Computed values

* zinc blende boron phosphide [No. 216], P-site S, defects of charge +1, ignoring scattering from mobile carriers: PBEsol (partly with r2SCAN force constants) + T-matrix and Boltzmann transport (remark: the same calculation in r2SCAN missed its lab check on dopants that give free carriers) defect concentration giving ΔκL/κL,0 = −10% at 300 K 2.8e+20 cm⁻³
* 4H-silicon carbide, C-site F, 4H phase, F displaced from the C h site on relaxation, -1 charge state, without scattering by free carriers, isotropic average: HSE06 (partly with r2SCAN force constants) + T-matrix and Boltzmann transport (remark: the same calculation in r2SCAN missed its lab check on dopants that give free carriers; the defect's scattering is probably a little low; from a small supercell, whose images affect the defect strongly) defect concentration giving ΔκL/κL,0 = −10% at 300 K 2.2e+18 cm⁻³, defect concentration giving ΔκL/κL,0 = −50% at 300 K 4e+19 cm⁻³
* zincite (zinc oxide), Zn-site Au, defect charge -1, with off-site relaxation of Au, no phonon scattering by electrons or holes, mean over crystal directions: PBEsol (partly with r2SCAN force constants) + T-matrix and Boltzmann transport (remark: the same calculation in r2SCAN missed its lab check on dopants that give free carriers; the defect's scattering is probably a little low) defect concentration giving ΔκL/κL,0 = −10% at 300 K 4.6e+18 cm⁻³, defect concentration giving ΔκL/κL,0 = −50% at 300 K 9.4e+19 cm⁻³
* wurtzite AlN [P63mc], interstitial Ni, charge +2, 2 unpaired electrons, no free-carrier scattering, averaged over directions: PBEsol (partly with r2SCAN force constants) + T-matrix and Boltzmann transport (remark: the same calculation in r2SCAN missed its lab check on dopants that give free carriers; the defect's scattering is probably a little low; leaves out scattering by the defect's spin or reorientation) defect concentration giving ΔκL/κL,0 = −10% at 300 K 5.4e+18 cm⁻³, defect concentration giving ΔκL/κL,0 = −50% at 300 K 7.3e+19 cm⁻³
* ZnInGaO4 [R3m], Sc on Zn's site, ordered model, charge +1, no free-carrier scattering, averaged over directions: r2SCAN + T-matrix and Boltzmann transport (remark: this method missed its lab check on dopants that give free carriers; the defect's scattering is probably a little low; the real, disordered material conducts heat much less well) defect concentration giving ΔκL/κL,0 = −10% at 300 K 2.7e+20 cm⁻³
* zinc-blende InAs [F-43m], Ti on In's site, charge +1, no free-carrier scattering: HSE06 (partly with r2SCAN force constants) + T-matrix and Boltzmann transport (remark: the same calculation in r2SCAN missed its lab check on dopants that give free carriers; the defect's scattering is probably a little low) defect concentration giving ΔκL/κL,0 = −10% at 300 K 1.5e+19 cm⁻³, defect concentration giving ΔκL/κL,0 = −50% at 300 K 2.1e+20 cm⁻³
* zinc blende indium phosphide [No. 216], In-site Er, neutral charge state: HSE06 (partly with r2SCAN force constants) + T-matrix and Boltzmann transport (remark: the same calculation in r2SCAN missed its lab check) defect concentration giving ΔκL/κL,0 = −10% at 300 K 1.8e+18 cm⁻³, defect concentration giving ΔκL/κL,0 = −50% at 300 K 4.2e+19 cm⁻³
* carbon [No. 227], interstitial H atom, defects of charge -1, ignoring scattering from mobile carriers: r2SCAN + T-matrix and Boltzmann transport (remark: this method missed its lab check on dopants that give free carriers) defect concentration giving ΔκL/κL,0 = −10% at 300 K 5.2e+18 cm⁻³, defect concentration giving ΔκL/κL,0 = −50% at 300 K 7.9e+19 cm⁻³
* alpha-gallium nitride, Ga-site Y, neutral defect, directionally averaged: HSE06 (partly with r2SCAN force constants) + T-matrix and Boltzmann transport (remark: the same calculation in r2SCAN missed its lab check; from a small supercell, whose images affect the defect strongly) defect concentration giving ΔκL/κL,0 = −10% at 300 K 7.1e+18 cm⁻³, defect concentration giving ΔκL/κL,0 = −50% at 300 K 1.2e+20 cm⁻³